## Mg2Al3GaTe8 (C2)
hybrid DFT (HSE06) results
mean electron mass: 0.45 electron masses

## ThPbI2Br4 (Cc)
DFT (r2SCAN) results
remark: doubtful
mean electron mass: 1.25 electron masses

## spinel zinc gallate
DFT (PBEsol) results
mean electron mass: 0.23 electron masses

## Al2PAs (P21/m, No. 11)
r2SCAN+D4 results
mean electron mass: 0.22 electron masses